Fe5Co3 [Cmmm, #65], -0.75% (001) biaxial strain by MEAM (force field) -> volume 11.4 Å³ per atom
Ge2SeTe, 2D sheet, biaxial in-plane strain ε = +6% by rev-vdW-DF2 -> electron affinity 4.13 eV
Sn2ZrTiO6 [I4mm, #107] by GGA-PBEsol -> density 5.847 g/cm³, mean distance to the nearest neighbour 1.996 Å, lattice constant a 5.548 Å, lattice constant c 8.720 Å
MgZn2O3 [P3m1, #156], +2.25% (0001) biaxial strain by GGA-PBE -> lattice constant a 3.368 Å, lattice constant c 15.37 Å, density 4.467 g/cm³, mean distance to the nearest neighbour 2.015 Å, shortest distance from Zn to its first shell of neighbours 2.020 Å, longest distance from Zn to its first shell of neighbours 2.035 Å
CdZnSe2 [P3m1, #156] by GGA-PBEsol -> lowest optical phonon at the zone centre (negative if imaginary) 40.35 cm⁻¹
CuAu-ordered InGaSb2 by GGA-PBEsol -> density 5.652 g/cm³, mean distance to the nearest neighbour 2.704 Å, lattice constant a 4.458 Å, lattice constant c 6.327 Å, mean distance from the Sb site to its 4 nearest neighbours 2.735 Å
AlB2-type zirconium boride, -3.6% biaxial strain parallel to (0001), zero out-of-plane strain by GGA-PBEsol -> density of states within about 0.2 eV of the Fermi level 0.093 states/eV per atom
TaTi4C5 [R-3m, #166], -0.75% (0001) biaxial strain by GGA-PBEsol -> density of states within about 0.2 eV of the Fermi level 0.221 states/eV per atom, energy relative to the unstrained cell 2.231 meV/atom, mean in-plane stress, positive in tension -4.633 GPa
silicon(IV) oxide [P1, #1], -1% (001) biaxial strain by LDA (remark: doubtful) -> hole mass (harmonic mean over directions) 4.848 m_e
α′-Ag3In [Pm-3m], +3% uniaxial strain along [001], other dimensions held by GGA-PBE (remark: doubtful) -> density of states within about 0.2 eV of the Fermi level 0.316 states/eV per atom, energy relative to the unstrained cell 2.569 meV/atom
Ga3AlO6 [Cm, #8], +3% [001] uniaxial strain by CHGNet 0.3.0 (machine-learned potential) -> volume 10.8 Å³ per atom
Ti4NbN5 [C2/m], +2.25% biaxial strain in the (100) plane by GGA-PBE -> lattice constant a 9.973 Å, lattice constant b 3.094 Å, lattice constant c 7.602 Å, density 5.809 g/cm³, mean distance to the nearest neighbour 2.127 Å, shortest distance from Nb to its first shell of neighbours 2.177 Å